DFT results

Compound & Symmetry & System & Functional & Result \\
\hline
HfTiO$_4$(100) surface & Pmn2$_1$, orthorhombic & 7.8 Å film & DFT (PBEsol) & mean distance to the nearest neighbour 1.845 Å; distance between the film's outermost nuclei 6.200 Å; shortest distance between two atoms 1.787 Å \\
rock-salt TiN(110) surface & Fm$\bar{3}$m, cubic & 7.4 Å film & DFT (PBEsol) & mean distance to the nearest neighbour 2.011 Å; distance between the film's outermost nuclei 5.878 Å; shortest distance between two atoms 1.966 Å \\
IrPd2NiSi2 & P3m1 & (11-20) surface, 4.0 Å film & DFT (PBEsol) & mean distance to the nearest neighbour 2.320 Å; distance between the film's outermost nuclei 2.733 Å; shortest distance between two atoms 2.263 Å \\
MnAu$_2$(110) surface & I4/mmm, tetragonal & 7.1 Å film & DFT (PBEsol) & mean distance to the nearest neighbour 2.735 Å; distance between the film's outermost nuclei 4.745 Å; shortest distance between two atoms 2.722 Å \\
hcp Cu & P63/mmc & (11-20) surface, 7.7 Å film & DFT (PBE) & mean distance to the nearest neighbour 2.497 Å; distance between the film's outermost nuclei 6.252 Å; shortest distance between two atoms 2.497 Å \\
Sc2AlN3 & Cmc21 & (100) surface, 10.6 Å film & DFT (PBEsol) & mean distance to the nearest neighbour 1.965 Å; distance between the film's outermost nuclei 8.725 Å; shortest distance between two atoms 1.900 Å \\
CoNiB(010) surface & Ima2, orthorhombic & 4.9 Å film & DFT (PBEsol) & mean distance to the nearest neighbour 1.970 Å; distance between the film's outermost nuclei 3.926 Å; shortest distance between two atoms 1.951 Å \\
Sc4InN5 & I4/mmm & (110) surface, 9.0 Å film & DFT (PBEsol) & mean distance to the nearest neighbour 2.188 Å; distance between the film's outermost nuclei 6.943 Å; shortest distance between two atoms 2.155 Å \\
cubic Li$_2$S(110) surface & - & 8.1 Å film & DFT (PBE) & mean distance to the nearest neighbour 2.404 Å; distance between the film's outermost nuclei 5.928 Å; shortest distance between two atoms 2.387 Å \\
TiGeSi(001) surface & C2/c, monoclinic & 8.7 Å film & DFT (PBE) & mean distance to the nearest neighbour 2.537 Å; distance between the film's outermost nuclei 6.971 Å; shortest distance between two atoms 2.445 Å \\
Pd2SiGe & Pmc21 & (010) surface, 6.2 Å film & DFT (PBEsol) & mean distance to the nearest neighbour 2.430 Å; distance between the film's outermost nuclei 4.918 Å; shortest distance between two atoms 2.366 Å \\
TiTaRu2 & P4/mmm & (110) surface, 6.5 Å film & r2SCAN meta-GGA & mean distance to the nearest neighbour 2.643 Å; distance between the film's outermost nuclei 4.500 Å; shortest distance between two atoms 2.586 Å \\
2H delafossite CuGaO$_2$(11$\bar{2}$0) surface & - & 6.0 Å film & DFT (PBE) & mean distance to the nearest neighbour 1.866 Å; distance between the film's outermost nuclei 4.735 Å; shortest distance between two atoms 1.848 Å \\
GeSiO4 & Cmmm & (100) surface, 9.2 Å film & DFT (PBE) & mean distance to the nearest neighbour 1.784 Å; distance between the film's outermost nuclei 8.652 Å; shortest distance between two atoms 1.708 Å \\
Fe$_2$CoNi(110) surface & Pmmm, orthorhombic & 8.2 Å film & DFT (PBE) & mean distance to the nearest neighbour 2.458 Å; distance between the film's outermost nuclei 6.159 Å; shortest distance between two atoms 2.442 Å \\
Hf4S3Se5 & Cm & sheet, 1 layer & PBE+D3(BJ) & mean distance to the nearest neighbour 2.588 Å; height between the outermost atoms 3.318 Å; lattice constant a 3.695 Å; lattice constant b 12.73 Å \\